r2SCAN meta-GGA run on CaHBr [P4/nmm] finished: density = 3.32 g/cm³, energy above competing phases = -36 meV/atom, cohesive energy = 3.45 eV/atom [measured: density = 3.41 g/cm³ (PbFCl type)]